Calculated properties

PBE+D3(BJ) run on Ga2SbBi (P4mm) (remark: doubtful) finished: density of states within about 0.2 eV of the Fermi level = 0.260 states/eV per atom
LAK run on Mo2Co2NiSi4 (molybdenum cobalt nickel silicide) (P3m1), +1.5% biaxial strain in the (0001) plane finished: density of states within about 0.2 eV of the Fermi level = 0.584 states/eV per atom
DFT-PBE run on indium(III) telluride, nanosheet finished: density of states within about 0.2 eV of the Fermi level = 0.385 states/eV per atom, mean in-plane Young's modulus of the sheet = 48.34 N/m
BLYP run on Ge2Si3C3Sn2 (R3m), +2% biaxial strain in the (0001) plane (remark: doubtful: the k-mesh, or the interpolation on it, may be too coarse) finished: density of states within about 0.2 eV of the Fermi level = 0.078 states/eV per atom
DFT-PBEsol run on TaNbRu6 intermetallic (P4/mmm), -0.75% biaxial strain in the (100) plane finished: density of states within about 0.2 eV of the Fermi level = 1.121 states/eV per atom, energy relative to the unstrained cell = 1.997 meV/atom, mean in-plane stress, positive in tension = -3.183 GPa
DFT-PBE run on B2 TiRu (Pm-3m) finished: density of states within about 0.2 eV of the Fermi level = 0.255 states/eV per atom, mean Fermi velocity = 7.337 10⁵ m/s
DFT-PBEsol run on PtNi3 intermetallic (Cmmm) finished: density of states within about 0.2 eV of the Fermi level = 1.602 states/eV per atom, mean Fermi velocity = 2.405 10⁵ m/s, spin polarisation near the Fermi level = -67.58 %, largest spin moment on one atom = 0.753 μB, Drude plasma energy (mean over directions) = 6.216 eV, resistivity times mean free path, ρλ (mean over directions) = 4.982 10⁻¹⁶ Ω m²
PBE+D2 run on Co2PI (P-6m2) finished: density of states within about 0.2 eV of the Fermi level = 0.745 states/eV per atom, mean Fermi velocity = 3.102 10⁵ m/s
DFT (LDA) run on MoReTe4 (molybdenum rhenium telluride) (P-6m2) finished: density of states within about 0.2 eV of the Fermi level = 0.657 states/eV per atom, largest spin moment on one atom = 0.001 μB
DFT-PBE run on TiNbSiGe (Pmm2), +2% biaxial strain in the (001) plane, other dimensions held finished: density of states within about 0.2 eV of the Fermi level = 0.580 states/eV per atom, energy relative to the unstrained cell = 14.64 meV/atom, mean in-plane stress, positive in tension = 6.785 GPa
DFT-r2SCAN run on Ti3Mo3Al4 intermetallic (Amm2), +2.25% shear strain between [001] and [100] finished: density of states within about 0.2 eV of the Fermi level = 0.368 states/eV per atom
DFT-PBEsol run on HgCdSeTe (R3m), on the lattice of HgZnSeTe finished: density of states within about 0.2 eV of the Fermi level = 0.435 states/eV per atom, mean Fermi velocity = 6.199 10⁵ m/s
MS2 run on beta-AuMn (remark: not the ground state) finished: density of states within about 0.2 eV of the Fermi level = 0.446 states/eV per atom, mean Fermi velocity = 8.667 10⁵ m/s, spin polarisation near the Fermi level = -33.29 %, largest spin moment on one atom = 3.961 μB; vs experimental value: AuMn (distorted CsCl type, P4/mmm): ordered moment = 3.5 μB (for Mn)
LAK run on TaNb (Pm-3m), at 4 GPa finished: density of states within about 0.2 eV of the Fermi level = 1.392 states/eV per atom, mean Fermi velocity = 5.578 10⁵ m/s
DFT-r2SCAN run on Cu2CdSnO4 (copper cadmium tin oxide) (P-3m1), at 16 GPa finished: density of states within about 0.2 eV of the Fermi level = 0.285 states/eV per atom, spin polarisation near the Fermi level = -63.86 %, largest spin moment on one atom = 0.187 μB
DFT (LDA) run on NbSnSe2Te2, nanosheet finished: density of states within about 0.2 eV of the Fermi level = 0.436 states/eV per atom
DFT (LDA) run on AlB2-type scandium diboride, +2% uniaxial strain along [11-20] finished: density of states within about 0.2 eV of the Fermi level = 0.309 states/eV per atom, mean Fermi velocity = 5.932 10⁵ m/s
PW91 run on C54 titanium disilicide (Fddd), at 4.5 GPa finished: density of states within about 0.2 eV of the Fermi level = 0.366 states/eV per atom
DFT-PBE run on Co3PtSi4 (cobalt platinum silicide) (R3) finished: density of states within about 0.2 eV of the Fermi level = 0.436 states/eV per atom
DFT-PBE run on iron diantimonide (Pnnm), -2.25% biaxial strain in the (010) plane, other dimensions held (remark: doubtful) finished: density of states within about 0.2 eV of the Fermi level = 0.362 states/eV per atom
LAK run on RhCu2Al2 (R3m) finished: density of states within about 0.2 eV of the Fermi level = 0.431 states/eV per atom
DFT-PBEsol run on HfTi3C2N2 (Pmm2), +3% uniaxial strain along [010] finished: density of states within about 0.2 eV of the Fermi level = 0.292 states/eV per atom, energy relative to the unstrained cell = 14.81 meV/atom, uniaxial stress, positive in tension = 14.91 GPa
DFT-PBE run on KBiNb2O6 (potassium bismuth niobium oxide) (P4/mmm) finished: density of states within about 0.2 eV of the Fermi level = 0.431 states/eV per atom
vdW-DF run on CoPbH3 (cobalt lead hydride) (Cmcm), at 3 GPa finished: density of states within about 0.2 eV of the Fermi level = 0.425 states/eV per atom
r2SCAN+rVV10 run on HfNbN2 (hafnium niobium nitride) (P-6m2) finished: density of states within about 0.2 eV of the Fermi level = 0.412 states/eV per atom, mean Fermi velocity = 3.565 10⁵ m/s
DFT-PBEsol run on BaLaAl2Ge2 (barium lanthanum aluminum germanide) (Pmm2) finished: density of states within about 0.2 eV of the Fermi level = 0.382 states/eV per atom
DFT-PBEsol run on Hf2NiCu intermetallic (Amm2), +1% biaxial strain in the (001) plane finished: density of states within about 0.2 eV of the Fermi level = 0.967 states/eV per atom, mean Fermi velocity = 2.264 10⁵ m/s, energy relative to the unstrained cell = 1.649 meV/atom
DFT-r2SCAN run on Mn3Ni3SbP2 (P-6), on the lattice of Mn3Ni3AsP2 finished: density of states within about 0.2 eV of the Fermi level = 0.588 states/eV per atom, spin polarisation near the Fermi level = -15.64 %, largest spin moment on one atom = 2.961 μB
DFT-PBE run on PdNiSi2 (palladium nickel silicide) (Pmn21), -4.5% uniaxial strain along [010], other dimensions held finished: density of states within about 0.2 eV of the Fermi level = 0.271 states/eV per atom, uniaxial stress, positive in tension = -13.76 GPa
LAK run on BaRuO2Se (P4/mmm), at 15 GPa finished: density of states within about 0.2 eV of the Fermi level = 0.298 states/eV per atom, spin polarisation near the Fermi level = -51.78 %
DFT-r2SCAN run on La2ScTiO6 (lanthanum scandium titanium oxide) (P4/mmm), at 3 GPa finished: density of states within about 0.2 eV of the Fermi level = 0.357 states/eV per atom, spin polarisation near the Fermi level = 59.89 %
TPSS run on HfMoCN (P3m1) finished: density of states within about 0.2 eV of the Fermi level = 0.693 states/eV per atom, mean Fermi velocity = 3.116 10⁵ m/s